Calculated properties

Crystal	Symmetry	System	Theory	Remark	f_res,min from the phonon scattering phase shifts, sharp or broad resonance [THz]
wurtzite GaN	P63mc	Ba on Ga's site, charge -1	PBEsol (partly with r2SCAN force constants) + T-matrix	not checked against measurements; the defect's scattering is probably a little low; a charged defect's resonance can depend on the cell's size; from a small supercell, whose images affect the defect strongly	2.2
monoclinic Ga2O3	-	point defect P(i), in the q = +5 charge state	r2SCAN + T-matrix	not checked against measurements; the defect's scattering is probably a little low; a charged defect's resonance can depend on the cell's size; rough, as a distortion around the defect is nearly unstable	0.72
ZnInGaO4	R3m	Na on In's site, ordered model, charge -2	PBEsol (partly with r2SCAN force constants) + T-matrix	not checked against measurements; the defect's scattering is probably a little low; a charged defect's resonance can depend on the cell's size; the change in the bonds probably reaches beyond the atoms calculated; the real, disordered material conducts heat much less well	3.4
β-Si3N4	P63/m, no. 176	point defect S(N), -1 charged defect at the 2c N site on the threefold rotation axis	r2SCAN + T-matrix	not checked against measurements; the defect's scattering is probably a little low; a charged defect's resonance can depend on the cell's size; this method makes the pure crystal's conductivity far too high	5.1
InP	-	point defect Bi(P), electrically neutral	HSE06 (partly with r2SCAN force constants) + T-matrix	not checked against measurements	1.3
ZnO	-	point defect As(Zn), in the q = +1 charge state	HSE06 (partly with r2SCAN force constants) + T-matrix	not checked against measurements; the defect's scattering is probably a little low; a charged defect's resonance can depend on the cell's size	2.1
AlN	-	point defect S(N), in the q = +1 charge state	PBEsol (partly with r2SCAN force constants) + T-matrix	not checked against measurements; the defect's scattering is probably a little low; a charged defect's resonance can depend on the cell's size	4.9
4H-SiC	P63mc	Bi on C's site, 4H polytype, hexagonal (h) C site, charge +1	r2SCAN + T-matrix	not checked against measurements; the defect's scattering is probably a little low; a charged defect's resonance can depend on the cell's size	3.1
InAs	-	point defect C(In), in the q = +1 charge state	r2SCAN + T-matrix	not checked against measurements; the defect's scattering is probably a little low; a charged defect's resonance can depend on the cell's size; the host's gap nearly or wholly closes in this functional	2.6
zinc-blende GeSi	F-43m, no. 216	point defect Pt(i), ordered approximant, zero net defect charge	HSE06 (partly with r2SCAN force constants) + T-matrix	not checked against measurements; from a small supercell, whose images affect the defect strongly; the real, disordered material conducts heat much less well; rough, as an atom is too loosely held to be harmonic	1.0
Ge	-	point defect Na(Ge), relaxed off-site Na, interstitial–vacancy-like configuration, defect charge -3	HSE06 (partly with r2SCAN force constants) + T-matrix	not checked against measurements; from a small supercell, whose images affect the defect strongly; rough, as an atom is too loosely held to be harmonic	1.8